Crystal; Symmetry; Theory; Formation enthalpy [eV/atom]
LaBi₂NiReO₉; No. 4; r2SCAN+U; -2.00